DFT results

Calculations on polar o-HfO₂ with 18.8% of the cations replaced by La and 4.69% of the O sites left vacant as compensation (no applied stress, one SQS realization with cell contents Hf₂₆La₆O₆₁) with LDA (remark: not checked against measurements; the polar phase is strongly distorted) yield a calculated band gap Eg (counting any defect levels) of 3.61 eV.
Calculations on a cluster of 4 Ru atoms on the bare TiC(100) surface (lowest-lying isomer found, unreacted with the support) with r2SCAN+rVV10 (remark: this method missed its lab check; a much lower form may have been missed; rests on an intact structure that is metastable against reacting with the surface) yield an energy required to detach a single atom from the cluster onto the bare surface as an isolated adatom of 2.42 eV.